Formula, Symmetry, Theory, Cu–O nearest-neighbor distance [Å], Pd–O nearest-neighbor distance [Å], Hg–O nearest-neighbor distance [Å]
CuHgPdO4, Imma, r2SCAN+U, 1.98, 2.01, 2.21